First-principles data

* Al$_{2}$GaInP$_{2}$Sb$_{2}$ (P2), biaxial ε$_{∥}$ = +1.2%, (001) plane: HSE theoretical minimum vertical band gap 0.879 eV, E$_{strained}$ − E$_{unstrained}$ 2.312 meV/atom, avg. in-plane stress (+ = tension) 1.181 GPa
* ZnNaRbSe$_{2}$ (I-4m2): GGA-PBEsol theoretical minimum vertical band gap 1.303 eV